Calculated properties

* GaTaSe4 (space group P2/c), same cell size and shape as InTaSe4: r2SCAN meta-GGA (remark: without LO-TO splitting) highest-frequency Γ mode without LO–TO splitting 265 1/cm
* Ti2SnO6 (space group Ima2): DFT (PBEsol) electron effective mass m* 1.46 m_0
* Zr2HfNbSe8 (space group C2/m), (100) in-plane biaxial strain of +2%: optB86b-vdW mean density of states in a window of roughly ±0.4 eV centred on EF 0.372 states/eV per atom
* AlGa3N4 (space group P-43m): PET-MAD-S 1.6 (machine-learned potential) mean κ_lat (T = 300 K) 125.3 W m⁻¹ K⁻¹, average lattice thermal conductivity of the isotopically pure crystal at 300 K 139.1 W m⁻¹ K⁻¹